| Crystal | Space group | System | Method | Result |
|---|---|---|---|---|
| W₃MoS₃Se₅ | P3m1, No. 156 | -3% uniaxial strain parallel to [112̄0] | PBE+D3(BJ) | energy relative to the unstrained structure 12.11 meV per atom; uniaxial stress (tension positive) -7.013 GPa |
| B1 lithium chloride | - | +2% uniaxial strain parallel to [111] | BLYP | energy relative to the unstrained structure 1.085 meV per atom; uniaxial stress (tension positive) 1.127 GPa |
| Al₅PAs₄ | I4̄, No. 82 | biaxial ε∥ = -1.5%, (001) plane | PBEsol | energy relative to the unstrained structure 3.667 meV per atom; mean in-plane stress σ∥ (positive = tensile) -1.743 GPa |
| Fe₂CoPt₃Ni₂ | Pmm2, No. 25 | +2.25% shear deformation between [001] and [010] | MACE-MPA-0 (machine-learned potential) | energy relative to the unstrained structure 2.520 meV per atom; τ 2.713 GPa |